{"compound": "polar orthorhombic (Pca21) ZrO2 with Y on 3.12% of the cation sites, Ga on 3.12% of the cation sites and compensating vacancies on 1.56% of the O sites", "system": "stress-free, one quasi-random Zr30YGaO63 cell, single domain, axis 1 the long one and 3 along the polarization as counted from fluorite", "method": "DFT (LDA)", "remark": "not checked against measurements", "piezoelectric tensor component e33 [C/m²]": -1.38, "piezoelectric tensor component e31 [C/m²]": -0.29, "piezoelectric tensor component e32 [C/m²]": -1.48, "piezoelectric tensor component e15 [C/m²]": 0.01, "piezoelectric tensor component e24 [C/m²]": 0.91}
{"compound": "Si-doped, O-deficient polar orthorhombic Pca2_1 HfO2 with Si on 3.12% of cation sites and uncompensated vacancies on 3.12% of O sites", "system": "stress-free, one quasi-random Hf31SiO62 cell, single domain, axis 1 the long one and 3 along the polarization as counted from fluorite", "method": "DFT-r2SCAN", "remark": "not checked against measurements", "piezoelectric tensor component e33 [C/m²]": -1.45, "piezoelectric tensor component e31 [C/m²]": -1.59, "piezoelectric tensor component e32 [C/m²]": -1.17, "piezoelectric tensor component e15 [C/m²]": -0.25, "piezoelectric tensor component e24 [C/m²]": 0.84}
{"compound": "wurtzite Al0.75Sc0.25N in which Ca replaces 2.08% of the cations and O replaces 2.08% of the anions", "system": "stress-free, one quasi-random Al35Sc12CaN47O cell, single domain", "method": "DFT-r2SCAN", "remark": "not checked against measurements", "piezoelectric tensor component e33 [C/m²]": 2.23, "piezoelectric tensor component e31 [C/m²]": -0.70, "piezoelectric tensor component e15 [C/m²]": -0.28, "e31,f [C/m²]": -1.86}
{"compound": "ZrO2 (polar orthorhombic Pca2₁) doped with Er on 12.5% of the cation sublattice and charge-balanced by vacancies on 3.12% of O sites", "system": "stress-free, one quasi-random Zr28Er4O62 cell, single domain, axis 1 the long one and 3 along the polarization as counted from fluorite", "method": "DFT-r2SCAN", "remark": "not checked against measurements; a more distorted form of the stress-free polar phase is lower", "piezoelectric tensor component e33 [C/m²]": -0.87, "piezoelectric tensor component e31 [C/m²]": -0.69, "piezoelectric tensor component e32 [C/m²]": -1.24, "piezoelectric tensor component e15 [C/m²]": -0.03, "piezoelectric tensor component e24 [C/m²]": 0.75}
{"compound": "HfO2 (polar orthorhombic Pca2₁) doped with Cr on 6.25% of the cation sublattice and charge-balanced by vacancies on 1.56% of O sites", "system": "stress-free, one quasi-random Hf30Cr2O63 cell, single domain, axis 1 the long one and 3 along the polarization as counted from fluorite", "method": "DFT-r2SCAN", "remark": "not checked against measurements", "piezoelectric tensor component e33 [C/m²]": -1.37, "piezoelectric tensor component e31 [C/m²]": -1.58, "piezoelectric tensor component e32 [C/m²]": -1.25, "piezoelectric tensor component e15 [C/m²]": -0.30, "piezoelectric tensor component e24 [C/m²]": 0.52}
{"compound": "wurtzite AlN in which Ca replaces 4.17% of the cations and O replaces 4.17% of the anions", "system": "stress-free, one quasi-random Al46Ca2N46O2 cell, single domain", "method": "DFT-r2SCAN", "remark": "not checked against measurements", "piezoelectric tensor component e33 [C/m²]": 1.55, "piezoelectric tensor component e31 [C/m²]": -0.60, "piezoelectric tensor component e15 [C/m²]": -0.32, "e31,f [C/m²]": -1.08}
{"compound": "w-GaN:Gd with Gd at 33.3% of cation sites", "system": "(0001) film at +2% biaxial strain, one quasi-random Ga32Gd16N48 cell, single domain", "method": "DFT (LDA)", "remark": "not checked against measurements", "piezoelectric tensor component e33 [C/m²]": 2.05, "piezoelectric tensor component e31 [C/m²]": -0.58, "piezoelectric tensor component e15 [C/m²]": -0.25, "e31,f [C/m²]": -1.66}
{"compound": "Hf0.5Zr0.5O2 (polar orthorhombic Pca2₁) doped with Be on 3.12% of the cation sublattice and charge-balanced by vacancies on 1.56% of O sites", "system": "(111) film at +2% biaxial strain, one quasi-random Zr16Hf15BeO63 cell, single domain, axis 1 the long one and 3 along the polarization as counted from fluorite", "method": "DFT-PBEsol", "remark": "not checked against measurements", "piezoelectric tensor component e33 [C/m²]": -1.03, "piezoelectric tensor component e31 [C/m²]": -1.61, "piezoelectric tensor component e32 [C/m²]": -1.52, "piezoelectric tensor component e15 [C/m²]": -0.10, "piezoelectric tensor component e24 [C/m²]": 0.95}
{"compound": "wurtzite ZnO with Li on 25% of the cation sites and Sc on 25% of the cation sites", "system": "stress-free, one quasi-random Zn24Li12Sc12O48 cell, single domain", "method": "DFT (LDA)", "remark": "not checked against measurements", "piezoelectric tensor component e33 [C/m²]": 2.92, "piezoelectric tensor component e31 [C/m²]": -0.61, "piezoelectric tensor component e15 [C/m²]": -0.29, "e31,f [C/m²]": -3.47}
{"compound": "wurtzite AlN with Mg on 12.5% of the cation sites and Zr on 12.5% of the cation sites, with the dopants filling whole columns along c", "system": "stress-free, Al36Mg6Zr6N48 cell, single domain", "method": "DFT (LDA)", "remark": "not checked against measurements", "piezoelectric tensor component e33 [C/m²]": 2.17, "piezoelectric tensor component e31 [C/m²]": -0.78, "piezoelectric tensor component e15 [C/m²]": -0.33, "e31,f [C/m²]": -1.72}
{"compound": "polar orthorhombic (Pca21) Hf0.5Zr0.5O2 with Zn on 6.25% of the cation sites and compensating vacancies on 3.12% of the O sites", "system": "stress-free, one quasi-random Hf15Zr15Zn2O62 cell, single domain, axis 1 the long one and 3 along the polarization as counted from fluorite", "method": "DFT-HSE06", "remark": "not checked against measurements", "piezoelectric tensor component e33 [C/m²]": -0.82, "piezoelectric tensor component e31 [C/m²]": -1.29, "piezoelectric tensor component e32 [C/m²]": -1.23, "piezoelectric tensor component e15 [C/m²]": -0.09, "piezoelectric tensor component e24 [C/m²]": 0.63}
{"compound": "wurtzite AlN with Zn on 16.7% of the cation sites and V on 8.33% of the cation sites", "system": "stress-free, one quasi-random Al36Zn8V4N48 cell, single domain", "method": "DFT (LDA)", "remark": "not checked against measurements; the gap is narrow, which makes responses unsure", "piezoelectric tensor component e33 [C/m²]": 1.55, "piezoelectric tensor component e31 [C/m²]": -0.55, "piezoelectric tensor component e15 [C/m²]": -0.27, "e31,f [C/m²]": -1.10}
{"compound": "Hf0.5Zr0.5O2 (polar orthorhombic Pca2₁) doped with Ga on 6.25% of the cation sublattice and charge-balanced by vacancies on 1.56% of O sites", "system": "(111) film at 0% biaxial strain, one quasi-random Hf15Zr15Ga2O63 cell, single domain, axis 1 the long one and 3 along the polarization as counted from fluorite", "method": "DFT-PBEsol", "remark": "not checked against measurements", "piezoelectric tensor component e33 [C/m²]": -1.23, "piezoelectric tensor component e31 [C/m²]": -1.37, "piezoelectric tensor component e32 [C/m²]": -1.54, "piezoelectric tensor component e15 [C/m²]": -0.24, "piezoelectric tensor component e24 [C/m²]": 0.91}
{"compound": "Y-doped wurtzite AlN with Y on 25% of cation sites, confined to alternate (0001) planes", "system": "stress-free, Al36Y12N48 cell, single domain", "method": "DFT (LDA)", "remark": "not checked against measurements", "piezoelectric tensor component e33 [C/m²]": 1.61, "piezoelectric tensor component e31 [C/m²]": -0.56, "piezoelectric tensor component e15 [C/m²]": -0.51, "e31,f [C/m²]": -1.30}
{"compound": "polar orthorhombic (Pca21) HfO2 with Ti on 6.25% of the cation sites", "system": "(111) film at +3% biaxial strain, one quasi-random Hf30Ti2O64 cell, single domain, axis 1 the long one and 3 along the polarization as counted from fluorite", "method": "r2SCAN+rVV10", "remark": "not checked against measurements; linear only in small strains", "piezoelectric tensor component e33 [C/m²]": -3.24, "piezoelectric tensor component e31 [C/m²]": -6.22, "piezoelectric tensor component e32 [C/m²]": -3.64, "piezoelectric tensor component e15 [C/m²]": -1.07, "piezoelectric tensor component e24 [C/m²]": 0.44}
{"compound": "HfO2 (polar orthorhombic Pca2₁) doped with Er on 6.25% of the cation sublattice and charge-balanced by vacancies on 1.56% of O sites", "system": "(111) film at +2% biaxial strain, one quasi-random Hf30Er2O63 cell, single domain, axis 1 the long one and 3 along the polarization as counted from fluorite", "method": "DFT-PBEsol", "remark": "not checked against measurements", "piezoelectric tensor component e33 [C/m²]": -1.28, "piezoelectric tensor component e31 [C/m²]": -2.28, "piezoelectric tensor component e32 [C/m²]": -1.64, "piezoelectric tensor component e15 [C/m²]": -0.37, "piezoelectric tensor component e24 [C/m²]": 0.67}
{"compound": "wurtzite GaN doped with Zn on 6.25% of cation sites and charge-compensated by vacancies on 2.08% of the N sites", "system": "stress-free, one quasi-random Ga45Zn3N47 cell, single domain", "method": "DFT-HSE06", "remark": "not checked against measurements", "piezoelectric tensor component e33 [C/m²]": 0.78, "piezoelectric tensor component e31 [C/m²]": -0.39, "piezoelectric tensor component e15 [C/m²]": -0.29, "e31,f [C/m²]": -0.59}
{"compound": "polar orthorhombic (Pca21) HfO2 with Lu on 6.25% of the cation sites and Nb on 6.25% of the cation sites", "system": "stress-free, one quasi-random Hf28Lu2Nb2O64 cell, single domain, axis 1 the long one and 3 along the polarization as counted from fluorite", "method": "DFT-PBEsol", "remark": "not checked against measurements", "piezoelectric tensor component e33 [C/m²]": -1.33, "piezoelectric tensor component e31 [C/m²]": -1.66, "piezoelectric tensor component e32 [C/m²]": -1.44, "piezoelectric tensor component e15 [C/m²]": -0.24, "piezoelectric tensor component e24 [C/m²]": 0.73}
{"compound": "polar orthorhombic Pca2_1 phase of HfO2 with 12.5% of its cations replaced by Y plane by plane in adjacent planes normal to its a axis and 3.12% of its O sites vacant for charge compensation", "system": "stress-free, Hf28Y4O62 cell, single domain, axis 1 the long one and 3 along the polarization as counted from fluorite", "method": "DFT-PBEsol", "remark": "not checked against measurements", "piezoelectric tensor component e33 [C/m²]": -1.08, "piezoelectric tensor component e31 [C/m²]": -0.59, "piezoelectric tensor component e32 [C/m²]": -1.20, "piezoelectric tensor component e15 [C/m²]": -0.04, "piezoelectric tensor component e24 [C/m²]": 0.77}
{"compound": "Al/V co-substituted Pca2₁ HfO2 (Al on 3.12% of cation sites, V on 3.12% of cation sites)", "system": "stress-free, one quasi-random Hf30AlVO64 cell, single domain, axis 1 the long one and 3 along the polarization as counted from fluorite", "method": "r2SCAN+rVV10", "remark": "not checked against measurements", "piezoelectric tensor component e33 [C/m²]": -1.60, "piezoelectric tensor component e31 [C/m²]": -2.56, "piezoelectric tensor component e32 [C/m²]": -1.71, "piezoelectric tensor component e15 [C/m²]": -0.48, "piezoelectric tensor component e24 [C/m²]": 0.78}
{"compound": "hexagonal wurtzite GaN with 4.17% anion-site P doping", "system": "stress-free, Ga48P2N46 cell, single domain", "method": "DFT-HSE06", "remark": "not checked against measurements", "piezoelectric tensor component e33 [C/m²]": 0.73, "piezoelectric tensor component e31 [C/m²]": -0.37, "piezoelectric tensor component e15 [C/m²]": -0.27, "e31,f [C/m²]": -0.55}
{"compound": "polar orthorhombic (Pca21) ZrO2 with Ti on 6.25% of the cation sites", "system": "(001) film at -1% biaxial strain, one quasi-random Zr30Ti2O64 cell, single domain, axis 1 the long one and 3 along the polarization as counted from fluorite", "method": "DFT (LDA)", "remark": "not checked against measurements", "piezoelectric tensor component e33 [C/m²]": -1.54, "piezoelectric tensor component e31 [C/m²]": -1.15, "piezoelectric tensor component e32 [C/m²]": -1.91, "piezoelectric tensor component e15 [C/m²]": -0.17, "piezoelectric tensor component e24 [C/m²]": 0.90}
{"compound": "polar orthorhombic (Pca21) HfO2 with Ca on 3.12% of the cation sites and Nb on 6.25% of the cation sites", "system": "stress-free, one quasi-random Hf29Nb2CaO64 cell, single domain, axis 1 the long one and 3 along the polarization as counted from fluorite", "method": "DFT-PBEsol", "remark": "not checked against measurements", "piezoelectric tensor component e33 [C/m²]": -1.30, "piezoelectric tensor component e31 [C/m²]": -1.66, "piezoelectric tensor component e32 [C/m²]": -1.44, "piezoelectric tensor component e15 [C/m²]": -0.22, "piezoelectric tensor component e24 [C/m²]": 0.73}
{"compound": "wurtzite AlN with 8.33% Mg and 8.33% Ti on the cation sublattice", "system": "(0001) film at 0% biaxial strain, one quasi-random Al40Mg4Ti4N48 cell, single domain", "method": "DFT-r2SCAN", "remark": "not checked against measurements", "piezoelectric tensor component e33 [C/m²]": 1.77, "piezoelectric tensor component e31 [C/m²]": -0.57, "piezoelectric tensor component e15 [C/m²]": -0.25, "e31,f [C/m²]": -1.22}